Simulation summary

Ce3Ru4Al12 (space group P63/mmc), 99Ru Mössbauer spectrum by r²SCAN -> mean isomer shift δ with respect to metallic ruthenium -0.26 mm/s
MoRu3 (space group Imm2), 99Ru Mössbauer spectrum by r²SCAN -> mean isomer shift δ with respect to metallic ruthenium 0.05 mm/s
NbVRu₂Sb₂ (space group #6), 99Ru Mössbauer spectrum by r²SCAN -> mean isomer shift δ with respect to metallic ruthenium -0.19 mm/s
Ta₃Ru₄Sn (space group #47), 99Ru Mössbauer spectrum by r²SCAN -> mean isomer shift δ with respect to metallic ruthenium -0.20 mm/s
Y₂Ru₃Ga₄ (space group #69), 99Ru Mössbauer spectrum by r²SCAN -> mean isomer shift δ with respect to metallic ruthenium -0.19 mm/s
V₅Ru₆Pt (space group #71), 99Ru Mössbauer spectrum by r²SCAN -> mean isomer shift δ with respect to metallic ruthenium 0.01 mm/s
Sc₃VRu₄ (space group #123), 99Ru Mössbauer spectrum by r²SCAN -> mean isomer shift δ with respect to metallic ruthenium -0.06 mm/s
Ti₅Ru₄Zn (space group #123), 99Ru Mössbauer spectrum by r²SCAN -> mean isomer shift δ with respect to metallic ruthenium 0.05 mm/s
Ta₅Ru₆In (space group #10), 99Ru Mössbauer spectrum by r²SCAN -> mean isomer shift δ with respect to metallic ruthenium -0.11 mm/s
Ti₃FeRu₄ (space group #123), 99Ru Mössbauer spectrum by r²SCAN -> mean isomer shift δ with respect to metallic ruthenium -0.04 mm/s
Ru₄RhGa₅ (space group #123), 99Ru Mössbauer spectrum by r²SCAN -> mean isomer shift δ with respect to metallic ruthenium -0.59 mm/s
FeRu₅Ga₆ (space group #71), 99Ru Mössbauer spectrum by r²SCAN -> mean isomer shift δ with respect to metallic ruthenium -0.61 mm/s